DFT results

Formula & Space group & Case & Method & Result \\
\hline
orthorhombic Ni4 Pt1 Y1 & Cmmm, no. 65 & - & r2SCAN & bulk modulus 174 GPa \\
orthorhombic Ba1 Ni2 Zn1 & Pmma, no. 51 & - & r2SCAN & energy of formation -0.1 eV per atom \\
La8ReZn7C8 & Cm & - & r2SCAN & energy of formation -0.2 eV per atom \\
rhombohedral As1 O3 Y1 & R3m, no. 160 & - & r2SCAN & shear modulus 22 GPa; Young's modulus 59 GPa \\
tetragonal Ni1 O6 Sr2 Ta1 & I4/m, no. 87 & (103) face & r2SCAN & surface energy 1.2 J/m² \\
MgBe2P2 & P-3m1 & (0001) surface & r2SCAN & surface energy 0.6 J/m² \\
orthorhombic Ca2 Cu2 Sn3 & Cmcm, no. 63 & face: (0 1 1) & a learned potential, on slabs that it relaxed and DFT didn't & mean surface energy of the equilibrium shape, from slabs that a learned potential relaxed and DFT didn't 0.87 J/m²; share of the equilibrium shape on its main form of face, from slabs that a learned potential relaxed and DFT didn't 32 %; flatness of the equilibrium shape, from slabs that a learned potential relaxed and DFT didn't 1.016; elongation of the equilibrium shape, from slabs that a learned potential relaxed and DFT didn't 1.08; sphericity of the equilibrium shape, from slabs that a learned potential relaxed and DFT didn't 0.96; share of the equilibrium shape on {011}, from slabs that a learned potential relaxed and DFT didn't 0.00 % \\
cubic Co1 Ge1 Li1 Ti1 & F-43m, no. 216 & - & r2SCAN & net moment 0.0 μB per atom \\
rhombohedral bismuth arsenide & R3m, no. 160 & (0001) face & r2SCAN+rVV10 & surface energy 0.5 J/m² \\
rhombohedral cadmium carbodiimide & R-3m, no. 166 & - & r2SCAN+rVV10 & elongation of the equilibrium shape 1.68; flatness of the equilibrium shape 1; share of the equilibrium shape on its main form of face 97 %; mean surface energy of the equilibrium shape 0.57 J/m²; formation energy of a 5 nm particle 0.020 eV per atom; sphericity of the equilibrium shape 0.78 \\
GaSbO4 & Cmmm & - & LDA & mean surface energy of the equilibrium shape 1.27 J/m²; share of the equilibrium shape on its main form of face 49 %; flatness of the equilibrium shape 2.199; elongation of the equilibrium shape 1.07; sphericity of the equilibrium shape 0.82; formation energy of a 5 nm particle -1.798 eV per atom \\
Pd2PbBi & Cmc21 & - & r2SCAN & density 12.34 g/cm³; energy above competing phases 16 meV/atom; cohesive energy 3.60 eV/atom; states at Fermi level 0.36 per eV per atom \\
hexagonal Ge1 Ti2 & P6_3/mmc, no. 194 & - & r2SCAN+rVV10 & shear modulus 86 GPa; Young's modulus 213 GPa \\
rhombohedral C2 Nb1 Zr1 & R-3m, no. 166 & - & PBEsol & mean surface energy of the equilibrium shape 1.70 J/m²; share of the equilibrium shape on its main form of face 100 %; flatness of the equilibrium shape 1; elongation of the equilibrium shape 1; sphericity of the equilibrium shape 0.81; formation energy of a 5 nm particle -0.611 eV per atom \\
monoclinic C3 Cr2 Hf2 & C2/m, no. 12 & (31-1) face & r2SCAN+rVV10 & work function 4.0 eV \\
cubic Cs1 O6 W2 & Fd-3m, no. 227 & - & r2SCAN & largest atomic moment 0.23 μB; magnetisation 0.08 T; size of the spin polarisation at Fermi level 100 %; lead of parallel spins over the best other order 11 meV per magnetic atom \\